Calculations on Ba2Lu2O5 (P4/mmm, #123) (+1.5% biaxial strain parallel to (001)) with DFT-LDA yield a calculated direct band gap of 1.944 eV.
Calculations on InGa2AlP4 (I-4, #82) with HSE06 hybrid DFT yield a calculated direct band gap of 2.364 eV.
With HSE06 hybrid DFT, we obtain for MgHg6Te7 (R3m, #160) (uniaxially strained by -0.8% along [0001]) a calculated direct band gap of 0.164 eV.
With PBE0, we obtain for Hg2Zn3S5 (R3m, #160) (uniaxially strained by +1% along [11-20]) a calculated direct band gap of 2.220 eV, an E_strain of 0.460 meV/atom and a uniaxial tensile stress (negative in compression) of 0.664 GPa.
With M05, we obtain for PbGeSiN4 (Imma, #74) a calculated direct band gap of 2.522 eV.
With GW (G₀W₀@HSE06), we obtain for Cu2CdGeTe4 (I-42m) (-0.8% uniaxial strain along [001]) a calculated direct band gap of 0.640 eV.
With BLYP, we obtain for MgCdS2 (P-4m2) a calculated direct band gap of 1.841 eV.
Calculations on Cs2SrCdCl6 (Fm-3m, #225) ((110)-plane biaxial strain: +1.6%, cell clamped out of plane) with DD-PBE0 yield a calculated direct band gap of 7.296 eV.